DFT results

Compound; Space group; Case; Method; Result
monoclinic AuNi3Sn4; P2/m; -; DFT-PBEsol; computed band gap 0.0 eV
tetragonal Zr2N2O; I4/mmm; pressurized to 4.5 GPa; DFT-PBEsol; volume 17 Å3/atom
trigonal SnSi5; P3m1; cell parameters taken from GeSi5; DFT-PBEsol; "C33 199.1 GPa; C44 42.61 GPa; polycrystalline Poisson's ratio ν (Hill average) 0.331; longitudinal sound velocity v_l (polycrystalline) 6.867 km s⁻¹; transverse wave speed c_T in a polycrystalline solid 3.452 km s⁻¹; Debye temperature from elastic constants 421.4 K"
Mg2Cd3STe4; Cm; -1.6% uniaxial strain along [010]; DFT-PBE; volume 33 Å3/atom
In3Al2P5; R3m; -; GFN1-xTB (tight binding); volume 24 Å3/atom
orthorhombic NiCu; Cmmm; pressurized to 12 GPa; DFT-PBE; volume 11 Å3/atom
trigonal Sc2GeSb2Se7; P-3m1; biaxially strained by +1.5% in the (0001) plane; DFT-HSE06; computed band gap 0.7 eV
rhombohedral Ge7Sn5; R3; -; GFN1-xTB (tight binding); volume 27 Å3/atom